DFT results

crystal, space group, case, method, remark, result
CaNi4As3, P4/mmm, -, r2SCAN, -, resistivity at 300 K (a) 31 μΩ cm; resistivity at 300 K (c) 45 μΩ cm
cubic Cu4Al, "P213, #198", p-type transport, r²SCAN with spin–orbit coupling, "The undoped crystal's own electrons and holes change the coefficient by 10 μV/K or more up to 10²¹ per cm³ at 300 K, up to 10²¹ at 600 K and up to 10²¹ at 900 K, and the second set's often at heavier doping and lower temperature too. Those values hang on the overlap, and on giving electrons and holes the same relaxation time. r2SCAN can close a real gap. HSE06 gives these bands no gap", Seebeck coefficient at 900 K (doping 1e+18 per cm³) 3 μV/K; Seebeck coefficient at 900 K (doping 1e+19 per cm³) 3 μV/K; Seebeck coefficient at 900 K (doping 1e+20 per cm³) 3 μV/K; Seebeck coefficient at 900 K (doping 1e+21 per cm³) 5 μV/K
orthorhombic rubidium guanidinate, "Pnma, #62", n-type conduction, r²SCAN with spin–orbit coupling, -, Seebeck coefficient at 900 K (doping 1e+18 per cm³) -773 μV/K; Seebeck coefficient at 900 K (doping 1e+19 per cm³) -575 μV/K; Seebeck coefficient at 900 K (doping 1e+20 per cm³) -376 μV/K; Seebeck coefficient at 900 K (doping 1e+21 per cm³) -176 μV/K
Ag2CdSnS4, Pm, -, r²SCAN+rVV10, -, mean phonon frequency 165 cm-1; Debye temperature of the mean phonon frequency 317 K; widest phonon gap 38 cm-1; zero point energy 30.7 meV/atom; isochoric specific heat at 298 K 0.323 J/(g K)